Relaxed structures from a DFT study of a W vacancy near the interface of h-BN on monolayer WSe2

They can include metastable forms and reference structures, such as a clean host or a free molecule. Learned potentials proposed many of the starting structures, and made any amorphous part.

A periodic cell (B84N84Se32W15, charge -1, net moment 1 μB), relaxed in r2SCAN+rVV10:
215
Lattice="13.1978 0 0 0 11.4296 0 0 0 16.7688" pbc="T T T"
Se 0.905 1.206 1.431
Se 10.887 1.173 1.541
Se 12.54 4.042 1.524
Se 4.343 1.195 1.641
Se 7.628 1.169 1.577
Se 2.691 3.96 1.565
Se 6.036 4.046 1.567
Se 9.273 4.043 1.561
Se 1.035 6.843 1.57
Se 4.328 6.831 1.583
Se 7.617 6.912 1.584
Se 10.914 6.89 1.564
Se 9.257 9.734 1.577
Se 12.603 9.715 1.562
Se 2.689 9.761 1.711
Se 5.902 9.77 1.666
W 9.281 0.213 3.234
W 12.569 0.224 3.164
W 0.957 3.027 3.173
W 4.412 3.068 3.209
W 7.657 3.072 3.243
W 10.924 3.08 3.208
W 2.678 5.87 3.236
W 9.274 5.942 3.237
W 12.561 5.912 3.221
W 10.93 8.792 3.229
W 6.023 0.284 3.313
W 5.999 5.918 3.253
W 1.035 8.723 3.258
W 4.261 8.683 3.298
W 7.617 8.796 3.264
Se 1.147 1.092 4.688
Se 2.671 3.918 4.847
Se 4.433 1.184 4.939
Se 7.705 1.189 4.935
Se 10.956 1.17 4.869
Se 6.016 4.013 4.917
Se 9.301 4.035 4.899
Se 12.571 4.007 4.879
Se 1.019 6.81 4.905
Se 4.321 6.774 4.937
Se 7.634 6.891 4.918
Se 10.931 6.887 4.894
Se 5.933 9.744 4.92
Se 9.288 9.742 4.908
Se 12.601 9.755 4.872
Se 2.671 9.581 4.989
B 0.332 1.017 8.316
N 1.745 1.289 8.343
B 4.572 1.832 8.346
B 11.172 1.833 8.327
N 12.585 2.106 8.312
B 2.216 2.649 8.328
B 8.814 2.65 8.35
N 3.63 2.921 8.338
N 10.229 2.922 8.333
B 13.056 3.466 8.325
N 1.272 3.738 8.326
N 7.871 3.738 8.35
B 4.1 4.282 8.348
B 10.7 4.283 8.337
B 1.743 5.098 8.343
N 3.158 5.371 8.346
N 9.757 5.372 8.342
B 10.229 6.733 8.346
N 9.285 7.821 8.345
B 12.115 8.365 8.341
N 0.33 8.636 8.341
B 9.756 9.182 8.347
N 11.17 9.453 8.335
B 0.803 9.998 8.34
B 11.643 10.814 8.331
N 13.056 11.086 8.323
B 2.686 0.2 8.361
B 9.286 0.201 8.367
N 4.1 0.472 8.376
N 10.7 0.472 8.351
B 6.929 1.018 8.362
N 8.344 1.29 8.377
N 5.987 2.106 8.359
B 6.456 3.466 8.358
N 5.514 4.555 8.374
N 12.113 4.555 8.352
B 8.342 5.099 8.352
B 5.985 5.916 8.378
B 12.585 5.915 8.361
N 0.801 6.186 8.368
N 7.4 6.187 8.377
B 3.629 6.732 8.362
N 5.044 7.004 8.383
N 11.643 7.004 8.363
B 1.273 7.548 8.355
B 7.871 7.548 8.357
N 2.686 7.819 8.367
B 5.513 8.365 8.364
N 6.929 8.637 8.358
B 3.156 9.181 8.357
N 4.571 9.453 8.362
B 7.399 9.998 8.359
N 2.214 10.271 8.377
N 8.813 10.27 8.373
B 5.042 10.814 8.36
N 6.457 11.087 8.358
N 2.682 0.208 11.621
N 9.281 0.208 11.619
B 4.096 0.48 11.628
B 10.695 0.48 11.611
N 0.325 1.024 11.605
N 6.924 1.024 11.629
B 1.74 1.296 11.613
B 8.338 1.296 11.622
N 4.568 1.841 11.627
N 11.166 1.841 11.605
B 5.981 2.113 11.628
B 12.581 2.112 11.604
N 2.211 2.657 11.612
N 8.81 2.657 11.618
B 3.625 2.929 11.621
B 10.224 2.929 11.61
N 6.453 3.473 11.628
N 13.052 3.473 11.603
B 1.268 3.745 11.61
B 7.867 3.745 11.623
N 4.096 4.29 11.625
N 10.695 4.29 11.609
B 5.51 4.562 11.629
B 12.11 4.562 11.607
N 1.74 5.106 11.616
N 8.339 5.106 11.623
B 3.154 5.378 11.624
B 9.752 5.378 11.617
N 5.982 5.923 11.632
N 12.581 5.923 11.611
B 0.797 6.195 11.616
B 7.396 6.195 11.629
N 3.625 6.739 11.631
N 10.224 6.739 11.617
B 5.039 7.011 11.634
B 11.638 7.011 11.615
N 1.268 7.556 11.622
N 7.867 7.555 11.63
B 2.682 7.828 11.628
B 9.281 7.828 11.623
N 5.51 8.372 11.637
N 12.109 8.372 11.616
B 0.326 8.644 11.618
B 6.924 8.644 11.633
N 3.154 9.188 11.632
N 9.752 9.188 11.621
B 4.567 9.46 11.635
B 11.167 9.46 11.616
N 0.797 10.005 11.617
N 7.396 10.005 11.632
B 2.211 10.277 11.623
B 8.81 10.277 11.624
N 5.039 10.821 11.634
N 11.638 10.821 11.611
B 6.453 11.093 11.632
B 13.052 11.093 11.611
N 12.108 4.562 14.845
B 2.682 0.207 14.882
B 9.282 0.207 14.871
N 4.096 0.478 14.891
N 10.695 0.478 14.857
B 0.327 1.025 14.878
B 6.925 1.024 14.907
N 1.741 1.296 14.853
N 8.34 1.296 14.877
B 4.567 1.838 14.91
B 11.168 1.84 14.866
N 5.982 2.112 14.91
N 12.58 2.113 14.856
B 2.211 2.654 14.883
B 8.81 2.656 14.888
N 3.625 2.928 14.9
N 10.224 2.929 14.878
B 6.452 3.473 14.901
B 13.051 3.472 14.863
N 1.268 3.744 14.88
N 7.867 3.745 14.898
B 4.095 4.288 14.901
B 10.696 4.289 14.873
N 5.51 4.562 14.886
B 1.739 5.104 14.888
B 8.338 5.106 14.893
N 3.153 5.378 14.903
N 9.753 5.378 14.887
B 5.981 5.922 14.889
B 12.581 5.922 14.858
N 0.797 6.193 14.867
N 7.396 6.193 14.885
B 3.625 6.739 14.91
B 10.225 6.739 14.887
N 5.04 7.011 14.896
N 11.639 7.011 14.864
B 1.268 7.554 14.899
B 7.867 7.554 14.907
N 2.682 7.826 14.918
N 9.281 7.827 14.902
B 5.51 8.372 14.921
B 12.11 8.371 14.888
N 0.326 8.643 14.897
N 6.925 8.643 14.922
B 3.152 9.189 14.924
B 9.752 9.188 14.894
N 4.567 9.459 14.928
N 11.166 9.46 14.892
B 0.798 10.005 14.897
B 7.396 10.005 14.913
N 2.21 10.277 14.889
N 8.809 10.277 14.88
B 5.038 10.821 14.922
B 11.639 10.821 14.882
N 6.453 11.093 14.921
N 13.052 11.093 14.884

A periodic cell (B84N84Se32W15, charge -1, net moment 1 μB), relaxed in r2SCAN+rVV10:
215
Lattice="13.1978 0 0 0 11.4296 0 0 0 16.7688" pbc="T T T"
Se 4.437 1.204 1.477
Se 7.692 1.169 1.536
Se 4.336 6.755 1.543
Se 2.706 9.591 1.545
Se 10.939 1.159 1.588
Se 2.664 3.934 1.588
Se 6.023 4.009 1.553
Se 9.301 4.026 1.567
Se 12.582 3.979 1.596
Se 1.028 6.812 1.567
Se 7.635 6.879 1.561
Se 10.933 6.88 1.574
Se 5.942 9.734 1.557
Se 9.298 9.727 1.564
Se 12.635 9.745 1.633
Se 1.133 1.052 1.774
W 9.284 0.196 3.235
W 6.003 0.285 3.175
W 4.371 3.05 3.208
W 7.66 3.054 3.222
W 2.679 5.854 3.234
W 6.005 5.899 3.229
W 9.28 5.929 3.235
W 12.562 5.898 3.24
W 4.285 8.664 3.168
W 7.626 8.787 3.213
W 10.934 8.781 3.248
W 12.564 0.26 3.294
W 1.006 3.031 3.3
W 10.916 3.058 3.257
W 1.056 8.675 3.269
Se 4.287 1.108 4.764
Se 2.658 9.659 4.838
Se 5.905 9.752 4.811
Se 7.633 1.154 4.891
Se 10.88 1.167 4.935
Se 2.705 3.954 4.907
Se 6.007 3.996 4.888
Se 9.272 4.029 4.908
Se 12.547 4.02 4.928
Se 1.026 6.785 4.915
Se 4.331 6.818 4.892
Se 7.625 6.895 4.892
Se 10.923 6.874 4.906
Se 9.265 9.723 4.9
Se 12.613 9.721 4.908
Se 0.915 1.206 5.034
N 4.094 0.481 8.347
B 6.922 1.027 8.328
B 4.565 1.841 8.325
N 5.98 2.115 8.322
B 8.808 2.659 8.348
N 3.623 2.931 8.336
B 6.45 3.476 8.332
N 7.864 3.748 8.337
B 4.093 4.291 8.336
N 5.507 4.565 8.35
B 8.336 5.109 8.344
N 3.151 5.381 8.338
N 9.75 5.382 8.35
B 3.622 6.742 8.335
N 5.037 7.014 8.347
B 1.266 7.557 8.349
B 7.865 7.558 8.334
N 2.68 7.829 8.334
N 9.279 7.83 8.338
B 5.507 8.375 8.322
N 0.324 8.646 8.348
N 6.923 8.647 8.32
B 3.15 9.192 8.325
B 9.75 9.192 8.347
N 4.565 9.463 8.317
B 0.795 10.008 8.349
B 7.393 10.008 8.328
B 5.035 10.824 8.319
N 6.451 11.096 8.318
B 2.68 0.211 8.36
B 9.28 0.211 8.368
N 10.693 0.482 8.383
B 0.325 1.028 8.363
N 1.739 1.299 8.387
N 8.337 1.299 8.36
B 11.166 1.843 8.372
N 12.578 2.116 8.382
B 2.208 2.658 8.355
N 10.222 2.932 8.359
B 13.049 3.475 8.373
N 1.265 3.748 8.358
B 10.693 4.293 8.363
N 12.106 4.565 8.39
B 1.736 5.108 8.354
B 5.979 5.925 8.35
B 12.578 5.925 8.383
N 0.794 6.196 8.378
N 7.393 6.197 8.354
B 10.222 6.742 8.352
N 11.636 7.014 8.377
B 12.108 8.375 8.355
N 11.164 9.463 8.35
N 2.208 10.28 8.359
N 8.807 10.28 8.361
B 11.637 10.824 8.361
N 13.05 11.096 8.359
N 2.681 0.212 11.62
N 9.28 0.212 11.62
B 4.095 0.484 11.612
B 10.694 0.484 11.629
N 0.324 1.028 11.636
N 6.923 1.028 11.607
B 1.738 1.3 11.628
B 8.337 1.301 11.615
N 4.566 1.845 11.61
N 11.165 1.845 11.634
B 5.98 2.117 11.608
B 12.579 2.117 11.636
N 2.209 2.661 11.627
N 8.808 2.661 11.618
B 3.623 2.933 11.616
B 10.222 2.933 11.627
N 6.452 3.478 11.608
N 13.051 3.478 11.636
B 1.267 3.75 11.63
B 7.865 3.75 11.613
N 4.095 4.294 11.613
N 10.694 4.294 11.629
B 5.509 4.566 11.609
B 12.108 4.566 11.633
N 1.738 5.111 11.626
N 8.337 5.11 11.614
B 3.152 5.383 11.617
B 9.751 5.383 11.622
N 5.98 5.927 11.607
N 12.579 5.927 11.631
B 0.796 6.199 11.627
B 7.394 6.199 11.61
N 3.624 6.743 11.613
N 10.222 6.743 11.623
B 5.037 7.016 11.608
B 11.637 7.015 11.628
N 1.267 7.56 11.624
N 7.866 7.56 11.611
B 2.681 7.832 11.617
B 9.28 7.832 11.618
N 5.509 8.376 11.606
N 12.108 8.376 11.629
B 0.324 8.649 11.627
B 6.923 8.648 11.607
N 3.152 9.193 11.614
N 9.751 9.192 11.62
B 4.566 9.465 11.608
B 11.165 9.465 11.627
N 0.795 10.009 11.628
N 7.394 10.009 11.608
B 2.21 10.281 11.621
B 8.808 10.281 11.616
N 5.038 10.825 11.606
N 11.636 10.825 11.632
B 6.451 11.098 11.606
B 13.051 11.098 11.633
B 2.686 0.206 14.882
B 9.285 0.206 14.871
N 4.1 0.477 14.857
N 10.699 0.477 14.888
B 0.331 1.023 14.927
B 6.928 1.023 14.871
N 1.744 1.295 14.898
N 8.344 1.295 14.857
B 4.572 1.837 14.886
B 11.171 1.838 14.911
N 5.987 2.111 14.868
N 12.585 2.111 14.928
B 2.216 2.654 14.908
B 8.814 2.655 14.885
N 3.63 2.927 14.895
N 10.228 2.927 14.903
B 6.456 3.471 14.874
B 13.056 3.471 14.914
N 1.272 3.743 14.911
N 7.871 3.744 14.884
B 4.1 4.287 14.887
B 10.699 4.288 14.901
N 5.513 4.561 14.86
N 12.113 4.561 14.889
B 1.743 5.104 14.898
B 8.342 5.104 14.885
N 3.157 5.377 14.895
N 9.756 5.377 14.898
B 5.985 5.921 14.861
B 12.585 5.921 14.882
N 0.8 6.192 14.878
N 7.399 6.192 14.862
B 3.629 6.738 14.884
B 10.229 6.738 14.896
N 5.044 7.01 14.863
N 11.643 7.01 14.881
B 1.273 7.553 14.895
B 7.871 7.553 14.884
N 2.686 7.825 14.888
N 9.285 7.826 14.897
B 5.513 8.371 14.881
B 12.114 8.37 14.906
N 0.33 8.642 14.91
N 6.929 8.642 14.884
B 3.156 9.187 14.893
B 9.756 9.187 14.896
N 4.571 9.458 14.884
N 11.17 9.458 14.911
B 0.802 10.003 14.911
B 7.399 10.004 14.881
N 2.214 10.276 14.878
N 8.813 10.276 14.868
B 5.042 10.82 14.878
B 11.643 10.819 14.914
N 6.457 11.092 14.878
N 13.056 11.092 14.924

A periodic cell (B84N84Se32W15, charge -1, net moment 1 μB), relaxed in r2SCAN+rVV10:
215
Lattice="13.1978 0 0 0 11.4296 0 0 0 16.7688" pbc="T T T"
Se 0.966 1.209 1.582
Se 4.37 1.172 1.591
Se 7.652 1.179 1.573
Se 10.902 1.202 1.564
Se 2.697 3.945 1.607
Se 6.03 4.039 1.565
Se 9.291 4.053 1.569
Se 12.556 4.054 1.565
Se 1.056 6.835 1.569
Se 4.353 6.835 1.571
Se 7.656 6.905 1.575
Se 10.949 6.913 1.57
Se 2.715 9.695 1.592
Se 5.988 9.742 1.58
Se 9.316 9.754 1.574
Se 12.658 9.774 1.609
W 6.015 0.222 3.239
W 9.293 0.23 3.24
W 12.548 0.295 3.24
W 4.436 3.026 3.24
W 0.958 3.066 3.24
W 7.659 3.089 3.24
W 10.923 3.097 3.24
W 2.703 5.885 3.239
W 6.019 5.928 3.24
W 12.577 5.939 3.24
W 9.304 5.955 3.24
W 1.132 8.726 3.239
W 4.36 8.737 3.238
W 7.658 8.806 3.239
W 10.969 8.807 3.24
Se 0.964 1.21 4.9
Se 4.369 1.172 4.888
Se 7.651 1.179 4.906
Se 10.902 1.202 4.915
Se 2.698 3.946 4.873
Se 6.03 4.039 4.914
Se 9.291 4.053 4.91
Se 12.555 4.055 4.915
Se 1.056 6.835 4.91
Se 4.352 6.836 4.907
Se 7.656 6.905 4.904
Se 10.949 6.913 4.909
Se 2.715 9.699 4.883
Se 5.987 9.742 4.898
Se 9.316 9.754 4.905
Se 12.658 9.774 4.87
B 0.323 1.007 8.342
B 4.563 1.821 8.341
N 5.978 2.095 8.349
B 2.207 2.638 8.344
N 3.621 2.911 8.342
N 1.263 3.727 8.343
N 7.863 3.728 8.35
B 4.091 4.271 8.346
B 1.735 5.088 8.347
N 3.149 5.361 8.342
B 3.62 6.722 8.347
B 1.265 7.537 8.348
N 2.678 7.809 8.344
N 9.277 7.81 8.346
B 5.505 8.355 8.347
B 12.106 8.354 8.348
N 0.322 8.626 8.342
N 6.92 8.626 8.345
B 3.148 9.171 8.339
B 9.748 9.171 8.349
N 4.563 9.442 8.341
N 11.162 9.442 8.341
B 0.794 9.988 8.344
B 7.391 9.988 8.35
B 5.033 10.804 8.345
B 11.635 10.803 8.345
N 6.449 11.076 8.345
N 13.048 11.076 8.342
B 2.678 0.19 8.365
B 9.277 0.19 8.37
N 4.092 0.461 8.369
N 10.691 0.461 8.367
B 6.92 1.007 8.351
N 1.737 1.279 8.368
N 8.335 1.279 8.373
B 11.163 1.822 8.353
N 12.576 2.095 8.35
B 8.806 2.639 8.354
N 10.22 2.911 8.351
B 6.448 3.455 8.352
B 13.047 3.455 8.352
B 10.691 4.272 8.356
N 5.505 4.545 8.368
N 12.104 4.545 8.375
B 8.334 5.088 8.353
N 9.748 5.361 8.352
B 5.977 5.905 8.369
B 12.577 5.905 8.374
N 0.792 6.176 8.37
N 7.391 6.176 8.37
B 10.22 6.722 8.354
N 5.035 6.994 8.368
N 11.635 6.994 8.373
B 7.862 7.537 8.35
N 2.206 10.26 8.367
N 8.805 10.26 8.37
N 2.676 0.194 11.624
N 9.275 0.193 11.624
B 4.09 0.466 11.624
B 10.689 0.466 11.624
N 0.319 1.01 11.624
N 6.918 1.01 11.624
B 1.733 1.282 11.624
B 8.332 1.282 11.624
N 4.561 1.826 11.624
N 11.16 1.826 11.624
B 5.975 2.098 11.624
B 12.575 2.098 11.624
N 2.205 2.643 11.624
N 8.803 2.643 11.624
B 3.619 2.915 11.624
B 10.217 2.915 11.624
N 6.447 3.459 11.624
N 13.046 3.459 11.624
B 1.262 3.731 11.624
B 7.861 3.731 11.624
N 4.09 4.276 11.624
N 10.689 4.275 11.624
B 5.504 4.548 11.624
B 12.103 4.548 11.624
N 1.733 5.092 11.624
N 8.332 5.092 11.624
B 3.147 5.364 11.624
B 9.746 5.364 11.624
N 5.975 5.908 11.624
N 12.574 5.908 11.624
B 0.791 6.181 11.624
B 7.389 6.18 11.624
N 3.619 6.725 11.624
N 10.217 6.725 11.624
B 5.032 6.997 11.624
B 11.632 6.997 11.624
N 1.262 7.541 11.624
N 7.861 7.541 11.624
B 2.676 7.814 11.624
B 9.275 7.813 11.624
N 5.504 8.358 11.624
N 12.103 8.358 11.624
B 0.319 8.63 11.624
B 6.918 8.63 11.624
N 3.147 9.174 11.623
N 9.746 9.174 11.624
B 4.561 9.446 11.624
B 11.16 9.446 11.624
N 0.79 9.99 11.624
N 7.389 9.99 11.624
B 2.205 10.263 11.624
B 8.803 10.262 11.624
N 5.033 10.807 11.624
N 11.632 10.807 11.624
B 6.446 11.079 11.624
B 13.046 11.079 11.624
B 2.678 0.19 14.883
B 9.278 0.19 14.877
N 4.092 0.461 14.879
N 10.691 0.461 14.881
B 0.324 1.007 14.906
B 6.921 1.007 14.896
N 1.737 1.279 14.88
N 8.336 1.279 14.875
B 4.564 1.821 14.906
B 11.164 1.822 14.895
N 5.978 2.095 14.899
N 12.576 2.095 14.898
B 2.208 2.638 14.904
B 8.806 2.639 14.894
N 3.622 2.911 14.906
N 10.221 2.911 14.897
B 6.448 3.455 14.896
B 13.048 3.455 14.896
N 1.264 3.727 14.905
N 7.863 3.728 14.898
B 4.092 4.271 14.902
B 10.692 4.272 14.892
N 5.506 4.545 14.879
N 12.105 4.545 14.873
B 1.735 5.088 14.9
B 8.334 5.088 14.895
N 3.15 5.361 14.906
N 9.749 5.361 14.896
B 5.977 5.905 14.878
B 12.577 5.905 14.874
N 0.793 6.176 14.877
N 7.392 6.176 14.878
B 3.621 6.722 14.9
B 10.221 6.722 14.894
N 5.036 6.994 14.879
N 11.635 6.994 14.874
B 1.265 7.537 14.899
B 7.863 7.537 14.897
N 2.678 7.809 14.903
N 9.277 7.81 14.901
B 5.505 8.354 14.9
B 12.107 8.354 14.9
N 0.322 8.626 14.905
N 6.921 8.626 14.902
B 3.148 9.171 14.908
B 9.748 9.171 14.899
N 4.563 9.442 14.906
N 11.162 9.442 14.906
B 0.794 9.988 14.904
B 7.391 9.988 14.898
N 2.206 10.26 14.88
N 8.805 10.26 14.877
B 5.034 10.803 14.902
B 11.635 10.803 14.903
N 6.449 11.076 14.902
N 13.048 11.076 14.906

A periodic cell (B84N84Se32W15), relaxed in r2SCAN+rVV10:
215
Lattice="13.1978 0 0 0 11.4296 0 0 0 16.7688" pbc="T T T"
Se 4.426 1.247 1.516
Se 7.698 1.235 1.539
Se 4.319 6.809 1.538
Se 2.683 9.625 1.477
Se 5.954 9.783 1.52
Se 10.935 1.22 1.599
Se 2.661 3.956 1.645
Se 12.583 4.034 1.611
Se 6.011 4.065 1.562
Se 9.297 4.078 1.577
Se 1.023 6.863 1.565
Se 7.63 6.929 1.558
Se 10.926 6.93 1.574
Se 9.293 9.786 1.562
Se 12.61 9.797 1.615
Se 1.134 1.096 1.796
W 6.008 0.315 3.149
W 4.276 8.752 3.132
W 9.279 0.253 3.241
W 7.648 3.118 3.233
W 2.671 5.92 3.244
W 5.992 5.967 3.23
W 9.274 5.985 3.239
W 12.556 5.963 3.248
W 1.045 8.753 3.245
W 7.615 8.842 3.204
W 10.926 8.832 3.246
W 12.546 0.286 3.294
W 0.967 3.071 3.345
W 4.409 3.101 3.264
W 10.917 3.119 3.271
Se 2.639 9.847 4.747
Se 4.309 1.205 4.808
Se 5.897 9.811 4.797
Se 7.614 1.207 4.892
Se 10.877 1.22 4.943
Se 2.694 4.018 4.93
Se 6.026 4.089 4.914
Se 9.265 4.087 4.917
Se 1.023 6.872 4.915
Se 4.317 6.917 4.883
Se 10.912 6.935 4.913
Se 7.617 6.959 4.891
Se 9.253 9.776 4.899
Se 12.595 9.773 4.912
Se 12.525 4.099 4.954
Se 0.875 1.28 5.073
N 4.095 0.465 8.345
B 6.923 1.01 8.332
B 4.565 1.825 8.333
N 5.98 2.099 8.326
N 3.623 2.915 8.343
B 6.45 3.459 8.341
N 7.865 3.731 8.339
B 4.094 4.275 8.345
B 8.337 5.092 8.348
N 3.152 5.364 8.339
N 7.394 6.18 8.35
B 3.623 6.725 8.332
N 5.038 6.997 8.338
B 1.266 7.541 8.344
B 7.865 7.541 8.333
N 2.68 7.813 8.319
N 9.28 7.814 8.336
B 5.508 8.358 8.316
N 0.324 8.63 8.341
N 6.923 8.63 8.312
B 3.151 9.175 8.319
B 9.75 9.175 8.348
N 4.565 9.446 8.306
N 11.165 9.446 8.347
B 0.796 9.992 8.349
B 7.394 9.991 8.326
B 5.036 10.807 8.317
N 6.452 11.08 8.314
B 2.68 0.194 8.362
B 9.28 0.194 8.37
N 10.694 0.465 8.383
B 0.325 1.011 8.377
N 1.739 1.282 8.392
N 8.338 1.282 8.358
B 11.166 1.826 8.383
N 12.578 2.099 8.396
B 2.209 2.641 8.366
B 8.809 2.643 8.353
N 10.223 2.915 8.364
B 13.049 3.458 8.389
N 1.266 3.731 8.366
B 10.694 4.276 8.374
N 5.508 4.548 8.354
N 12.107 4.548 8.4
B 1.737 5.091 8.358
N 9.751 5.365 8.354
B 5.98 5.908 8.351
B 12.579 5.908 8.388
N 0.795 6.18 8.372
B 10.223 6.725 8.357
N 11.637 6.997 8.376
B 12.108 8.358 8.355
N 2.209 10.263 8.35
N 8.807 10.263 8.358
B 11.637 10.807 8.364
N 13.05 11.08 8.362
N 2.683 0.193 11.623
N 9.282 0.193 11.625
B 4.097 0.465 11.615
B 10.696 0.465 11.635
N 0.326 1.009 11.643
N 6.925 1.009 11.612
B 1.74 1.281 11.634
B 8.339 1.281 11.621
N 4.568 1.825 11.616
N 11.167 1.825 11.643
B 5.982 2.097 11.614
B 12.581 2.097 11.645
N 2.212 2.642 11.635
N 8.81 2.642 11.626
B 3.625 2.914 11.623
B 10.224 2.914 11.636
N 6.454 3.458 11.614
N 13.053 3.458 11.646
B 1.269 3.73 11.639
B 7.867 3.73 11.62
N 4.097 4.275 11.619
N 10.696 4.274 11.638
B 5.511 4.547 11.614
B 12.11 4.547 11.641
N 1.74 5.091 11.632
N 8.339 5.091 11.62
B 3.154 5.363 11.621
B 9.753 5.363 11.629
N 5.982 5.907 11.61
N 12.581 5.907 11.637
B 0.797 6.18 11.631
B 7.396 6.18 11.613
N 3.625 6.724 11.613
N 10.224 6.724 11.627
B 5.04 6.996 11.608
B 11.639 6.996 11.632
N 1.269 7.54 11.624
N 7.868 7.54 11.612
B 2.683 7.813 11.616
B 9.282 7.812 11.62
N 5.511 8.357 11.604
N 12.11 8.357 11.63
B 0.326 8.629 11.627
B 6.925 8.629 11.607
N 3.154 9.173 11.611
N 9.753 9.173 11.622
B 4.568 9.445 11.606
B 11.167 9.445 11.629
N 0.797 9.989 11.628
N 7.396 9.989 11.609
B 2.212 10.262 11.621
B 8.81 10.261 11.618
N 5.04 10.806 11.607
N 11.638 10.806 11.636
B 6.453 11.078 11.608
B 13.053 11.078 11.636
B 2.689 0.185 14.882
B 9.288 0.186 14.878
N 4.103 0.457 14.87
N 10.702 0.457 14.903
B 0.334 1.002 14.932
B 6.931 1.002 14.877
N 1.747 1.274 14.911
N 8.347 1.274 14.871
B 4.575 1.817 14.894
B 11.174 1.818 14.923
N 5.989 2.091 14.884
N 12.587 2.09 14.943
B 2.218 2.633 14.921
B 8.817 2.634 14.897
N 3.632 2.906 14.911
N 10.231 2.907 14.92
B 6.459 3.45 14.885
B 13.059 3.451 14.928
N 1.275 3.723 14.93
N 7.874 3.723 14.899
B 4.103 4.266 14.898
B 10.702 4.268 14.913
N 5.516 4.54 14.873
N 12.115 4.54 14.905
B 1.746 5.083 14.909
B 8.345 5.084 14.894
N 3.16 5.356 14.906
N 9.759 5.357 14.908
B 5.988 5.9 14.866
B 12.588 5.9 14.891
N 0.803 6.171 14.889
N 7.402 6.172 14.872
B 3.632 6.717 14.884
B 10.231 6.717 14.9
N 5.047 6.989 14.865
N 11.646 6.989 14.889
B 1.276 7.532 14.894
B 7.874 7.533 14.885
N 2.689 7.804 14.884
N 9.288 7.805 14.902
B 5.516 8.35 14.876
B 12.117 8.349 14.907
N 0.333 8.621 14.911
N 6.931 8.621 14.885
B 3.159 9.166 14.881
B 9.759 9.166 14.896
N 4.574 9.438 14.88
N 11.173 9.438 14.917
B 0.805 9.983 14.904
B 7.402 9.983 14.878
N 2.217 10.255 14.868
N 8.816 10.255 14.872
B 5.045 10.799 14.877
B 11.646 10.799 14.918
N 6.46 11.072 14.881
N 13.059 11.071 14.928
